Computed values

Formula & Space group & Case & Method & Result \\
\hline
CaSnSi2O7 & C2 & - & GGA-PBEsol & ΔH$_{f}$ -2.65 eV atom⁻¹ \\
TiPdCuIn & F-43m & - & r²SCAN & ΔH$_{f}$ -0.41 eV atom⁻¹ \\
K$_{2}$GeClBr$_{3}$ & Immm & - & SCAN & calculated band gap 1.33 eV \\
InAl$_{7}$As$_{5}$Bi$_{3}$ & R3m & - & PET-OMat-S+D3(BJ) (machine-learned potential) & elastic stiffness coefficient c$_{44}$ 25.05 GPa; Poisson's ratio (Hill) 0.287; longitudinal wave velocity of the polycrystalline aggregate 4.304 km s⁻¹; v$_{t}$ (polycrystal) 2.350 km s⁻¹; Debye temperature Θ$_{D}$ from the average sound velocity 260.9 K \\
MgZrRu$_{4}$ & F-43m & - & AM05 & calculated band gap 0.00 eV \\
HgZn$_{4}$S$_{5}$ & I-4m2 & - & GGA-PBEsol & ΔH$_{f}$ -0.69 eV atom⁻¹ \\
B2 NiMn & - & uniaxial [001] strain of +1.5% & GGA-PBEsol & total magnetic moment per atom 2.15 Bohr magnetons per atom \\
BaPb$_{2}$F$_{6}$ & Immm & at a pressure of 5 GPa & HSE06 & calculated E$_{g}$^dir 6.271 eV \\
ScCoNi$_{2}$B$_{2}$ & Cccm & - & MS-B86bl & ΔH$_{f}$ -0.53 eV atom⁻¹ \\
Hg2AgAlS4 & I-42m & - & PET-OMAD-S (machine-learned potential) & atomic volume 22.9 Å³ per atom \\
AuGaSe$_{2}$ & I-42d & - & r²SCAN+D3(BJ) & atomic volume 24.3 Å³ per atom \\
TiTa$_{2}$Mo & Immm & - & SOGGA & density of states within about 0.4 eV of the Fermi energy 1.168 states/eV per atom \\